SiH4 adsorbed on a free monolayer of MoSe2, coverage 0.66 per nm², intact / r2SCAN+rVV10 / shortest adsorbate-surface Si(ads)···Se(surf) contact (non-bonded) 3.56 Å / largest adsorption-induced change in Si-H bond length 0.002 Å